First-principles data

monoclinic HfO2 in P21/c, S on O's site
functional: HSE06 hybrid DFT
remark: S_O(+8) may not be converged
spin magnetic moment in the +8 charge state: 0 μB